SnCr<sub>2</sub>Ag<sub>2</sub>S<sub>6</sub> (110) surface (C2/m), thickness t = 10.3 Å; DFT (PBEsol); conduction band minimum below the vacuum level 5.1 eV
Ga<sub>2</sub>ZnO<sub>4</sub> (Imma), neutral Ga vacancy defect (Vac<sub>Ga</sub>) (4-fold site), vs. pure elements, 28 atoms/cell; PET-OMat-S (machine-learned potential); defect formation energy 7.8 eV